non-crystalline InGaZnO4 formed by cooling at 3 kelvin per picosecond, In atom (bonded to 6 O at 2.07 to 2.51 Å), melt-quench model no. 2, without defects / LAK on r2SCAN geometries (remark: such values missed their lab check, which had only other elements; a learned potential made the glass) / nuclear quadrupole interaction constant C_Q(¹¹⁵In): -273 MHz
amorphous phase of In-Ga-Zn-O with 10:1:1 cation stoichiometry, In atom (bonded to 5 O at 2.14 to 2.21 Å), melt-quench model no. 4, without defects / LAK on r2SCAN geometries (remark: such values missed their lab check, which had only other elements; a learned potential made the glass) / nuclear quadrupole interaction constant C_Q(¹¹⁵In): 177 MHz
amorphous In-Ga oxide (In:Ga = 3:1), In atom (bonded to 6 O at 2.12 to 2.30 Å), defect-free, quenched sample 4 / HSE06 on r2SCAN geometries (remark: such values missed their lab check, which had only other elements; a learned potential made the glass) / nuclear quadrupole interaction constant C_Q(¹¹⁵In): 164 MHz
a-InGaO (In:Ga = 1:1), In atom (with a share of the trapped electrons; neighbours O at 2.15, 2.19, 2.20, 2.20 and 2.50 Å; nearest metal In at 2.78 Å; 3.6 Å from the defect) at interstitial H (charge -1; as a hydroxyl; nearest metals Ga at 2.5 Å, In at 2.7 Å, Ga at 2.8 Å, In at 3.1 Å and Ga at 3.3 Å) / LAK on r2SCAN geometries (remark: such values missed their lab check, which had only other elements; a learned potential made the glass; it may ionize in a larger cell; metals trap two of the electrons, and in HSE06 such forms are almost never as stable as charge +1; includes a lasting rearrangement of the glass) / nuclear quadrupole interaction constant C_Q(¹¹⁵In): 226 MHz / asymmetry parameter η of the electric field gradient tensor: 0.79
amorphous phase of In-Ga-Zn-O with 3:1:1 cation stoichiometry, In atom (bonded to 6 O; 2.49 Å from the defect) at interstitial H (charge -1; as a hydroxyl; nearest metals In at 2.5 Å, Zn at 2.7 Å, In at 2.7 Å, In at 2.8 Å and In at 3.1 Å) / HSE06 on r2SCAN geometries (remark: such values missed their lab check, which had only other elements; a learned potential made the glass; it may ionize in a larger cell; metals trap two of the electrons, and in HSE06 such forms are almost never as stable as charge +1; includes a lasting rearrangement of the glass) / nuclear quadrupole interaction constant C_Q(¹¹⁵In): -144 MHz
amorphous In-Ga-Zn oxide (In:Ga:Zn = 4:1:1), In atom (bonded to 5 O at 2.05 to 2.23 Å), defect-free, quenched sample 3 / HSE06 on r2SCAN geometries (remark: such values missed their lab check, which had only other elements; a learned potential made the glass; the sign means little, as η is near 1) / nuclear quadrupole interaction constant C_Q(¹¹⁵In): 218 MHz
amorphous phase of In-Ga-Zn-O with 5:1:3 cation stoichiometry, In atom (bonded to 5 O at 2.01 to 2.53 Å), melt-quench model no. 4, without defects / r2SCAN meta-GGA (remark: such values missed their lab check, which had only other elements; a learned potential made the glass) / nuclear quadrupole interaction constant C_Q(¹¹⁵In): 187 MHz / asymmetry parameter η of the electric field gradient tensor: 0.82
amorphous In-Ga-Zn oxide (In:Ga:Zn = 3:1:2), In atom (bonded to 5 O; to 6 O without the defect; 2.37 Å from the defect) at an O vacancy (charge 0; the missing O was bonded to 3 In and 1 Zn; nearest metals Zn at 1.5 Å, In at 2.0 Å, In at 2.4 Å, In at 2.7 Å and In at 3.4 Å) / HSE06 on r2SCAN geometries (remark: such values missed their lab check, which had only other elements; a learned potential made the glass; includes a lasting rearrangement of the glass) / nuclear quadrupole interaction constant C_Q(¹¹⁵In): 359 MHz
amorphous phase of In-Ga-Zn-O with 1:1:4 cation stoichiometry, In atom (bonded to 5 O; 3.69 Å from the defect) at interstitial H (charge -1; as H on metal; nearest metals Zn at 1.6 Å, Zn at 2.0 Å, Zn at 2.5 Å, Zn at 2.7 Å and Zn at 3.1 Å) / r2SCAN meta-GGA (remark: such values missed their lab check, which had only other elements; a learned potential made the glass; usually not the lowest form at this charge) / nuclear quadrupole interaction constant C_Q(¹¹⁵In): -208 MHz / asymmetry parameter η of the electric field gradient tensor: 0.38
amorphous phase of In-Ga-Zn-O with 1:2:1 cation stoichiometry, In atom (bonded to 5 O; 3.73 Å from the defect) at an O vacancy (charge 0; the missing O was bonded to 1 Ga and 3 Zn; nearest metals Zn at 1.5 Å, Zn at 1.6 Å, Zn at 1.6 Å, Ga at 2.7 Å and In at 3.5 Å) / HSE06 on r2SCAN geometries (remark: such values missed their lab check, which had only other elements; a learned potential made the glass) / nuclear quadrupole interaction constant C_Q(¹¹⁵In): -124 MHz
glassy In2O3, In atom (bonded to 5 O; 2.74 Å from the defect) at an O vacancy holding one H (charge +1; as H on metal; the missing O was bonded to 3 In; nearest metals In at 1.6 Å, In at 2.2 Å, In at 2.4 Å, In at 3.1 Å and In at 3.8 Å) / HSE06 on r2SCAN geometries (remark: such values missed their lab check, which had only other elements; a learned potential made the glass; includes a lasting rearrangement of the glass) / nuclear quadrupole interaction constant C_Q(¹¹⁵In): -147 MHz
amorphous phase of In-Ga-Zn-O with 5:1:6 cation stoichiometry, In atom (bonded to 6 O at 2.10 to 2.35 Å) (the lower in coupling of 2 such), melt-quench model no. 2, without defects / r2SCAN with semicore states (remark: such values missed their lab check, which had only other elements; a learned potential made the glass) / nuclear quadrupole interaction constant C_Q(¹¹⁵In): 206 MHz